Within HSE06 on r2SCAN geometries, a Ga atom (with a share of the trapped electrons; neighbours O at 1.86, 1.87 and 1.90 Å; nearest metal Ga at 2.37 Å; 4.18 Å from the defect) at interstitial H (charge -1; as a hydroxyl; nearest metals Ga at 2.3 Å, Ga at 2.6 Å, In at 2.9 Å, Ga at 2.9 Å and Zn at 3.0 Å) in amorphous InGaZnO4 generated with a cooling rate of 270 K/ps (remark: such values missed their lab check; a learned potential made the glass; metals trap two of the electrons, and in HSE06 such forms are almost never as stable as charge +1; includes a lasting rearrangement of the glass; the sign means little, as η is near 1) is found to have a C_Q (e²qQ/h) of ⁷¹Ga of -16.6 MHz and a η (EFG) of 0.92. Within r2SCAN, a Ga atom (bonded to 5 O; 3.34 Å from the defect) at an O vacancy holding one H (charge +1; as H on metal; the missing O was bonded to 3 Ga; nearest metals Ga at 1.7 Å, Ga at 1.9 Å, Ga at 2.1 Å, Ga at 3.3 Å and Ga at 3.4 Å) in Ga2O3 (amorphous) (remark: such values missed their lab check; a learned potential made the glass) is found to have a C_Q (e²qQ/h) of ⁷¹Ga of 13.3 MHz and a η (EFG) of 0.32. Within r2SCAN, a Ga atom (bonded to 4 O; 3.77 Å from the defect) at interstitial H (charge +1; as a hydroxyl; nearest metals Zn at 2.3 Å, Zn at 2.3 Å, In at 2.6 Å, In at 2.9 Å and In at 3.0 Å) in amorphous In-Ga-Zn oxide (In:Ga:Zn = 3:1:2) (remark: such values missed their lab check; a learned potential made the glass; the sign means little, as η is near 1) is found to have a C_Q (e²qQ/h) of ⁷¹Ga of 14.0 MHz and a η (EFG) of 0.92. Within LAK on r2SCAN geometries, a Ga atom (bonded to 4 O; 3.58 Å from the defect) at an O vacancy holding one H (charge -1; as H on metal; the missing O was bonded to 2 In and 1 Ga; nearest metals In at 1.4 Å, In at 1.8 Å, Ga at 2.3 Å, Zn at 3.4 Å and Zn at 3.4 Å) in amorphous In-Ga-Zn oxide (In:Ga:Zn = 1:3:2) (remark: such values missed their lab check; a learned potential made the glass; metals trap two of the electrons, and in HSE06 such forms are almost never as stable as charge +1; the sign means little, as η is near 1) is found to have a C_Q (e²qQ/h) of ⁷¹Ga of 14.0 MHz.